r²SCAN+rVV10 run on clean InN(0001)-2×2 with In adatoms, reaction CH4(g) → CH3* + H* (dissociative adsorption; CH3 goes to the In rest atom and H to the In adatom) at an adatom and the nearest rest atom (bare In and bare In), 1.30 nm² cell finished: Bader charge of the reacting C atom at the transition state = -0.40 e, Bader charge of the reacting H atom at the transition state = -0.09 e